Computed values

MACE-MPA-0 (machine-learned potential) run on Ba3Sc2Cu2O5S2 (space group I4/mmm, no. 139) (remark: without LO-TO splitting) finished: highest optical phonon frequency at Γ = 695 1/cm